DFT results

PET-OMAD-S (machine-learned potential) run on hexagonal CaCdAsBr in P-6m2 finished: volume = 29.8 Å³ per atom
PBEsol+D3(BJ) run on quartz (SiO₂) in P3₁21, (0001) face, slab thickness = 7.4 Å finished: ionization energy = 8.47 eV; vs experiment: SiO2 (amorphous): ionisation energy = 9.4 eV